Simulation summary

* Y2CuGa (P4/mmm), (110) surface, 12.1 Å film: GGA-PBEsol vacuum work function 3.46 eV
* Ta2TiC3 (P-3m1, No. 164), substitutional chlorine on the carbon site (Cl_C) (site 4 of 4), 1 in 24: GGA-PBEsol substitution energy 3.09 eV
* Y3Co (Pnma, No. 62), (001)-oriented surface, 6.2 Å film: GGA-PBEsol surface energy σ 1.15 J/m2
* SrLaIr (P3m1, No. 156), neutral iridium vacancy (V_Ir), 27-atom cell: vdW-DF-cx electronic density of states near the Fermi level (within about 0.4 eV) 0.593 states/eV per atom
* Sr2Cu3Ga4Ge (P-4m2, No. 115): GGA-PBEsol electronic density of states near the Fermi level (within about 0.4 eV) 0.405 states/eV per atom
* Hf2NiZnN (P4/nmm, No. 129): GGA-PBEsol enthalpy of formation -0.93 eV/atom
* Sc3Rh2 (P-3m1), (0001) surface, 5.5 Å film: r²SCAN electronic density of states near the Fermi level (within about 0.2 eV) 0.673 states/eV per atom
* Cd6STe5 (P3m1, No. 156), neutral cadmium vacancy (V_Cd) (site 4 of 6), 36-atom cell: HSE theoretical largest spacing between adjacent energy levels near the Fermi level 0.729 eV, theoretical HOMO-LUMO gap 0.000 eV, largest local magnetic moment (spin contribution) 0.127 μ_B
* ilmenite-type magnesium metagermanate (R-3, No. 148), substitutional sodium on the magnesium site (Na_Mg), 1 in 8: r²SCAN a 4.957 Å, c-axis length 13.89 Å, average distance from the dopant site to its 6 nearest neighbors 2.226 Å, atomic volume change ΔΩ/Ω_0 1.605 %
* Zr3Ni4Si4 (Immm, No. 71), neutral native silicon interstitial (Si_i), 33-atom cell: HISS electronic density of states near the Fermi level (within about 0.4 eV) 0.270 states/eV per atom
* Zr4AgZn (P4/mmm), (101) surface, 9.4 Å film: LDA electronic density of states near the Fermi level (within about 0.2 eV) 1.129 states/eV per atom
* Mg2AgInSe4 (Cm, No. 8), (010)-oriented surface, 4.3 Å film: r²SCAN theoretical band gap E_g 2.28 eV